Computed values

Formula  System  Method  Bond length between Bi and the ligand O atom [Å]  Shortest bismuth–water bond length [Å]  Maximum Bi–O distance to coordinated water [Å]
[Bi(H3SiO4)(H2O)7]2+ (solvent: water)  dodecahedral, singlet, ligand bound by 1 O, protonated at O ×3; ligand, in any protonation state: silicate  B3LYP-D4/C-PCM with no outer waters  2.204  2.529  2.710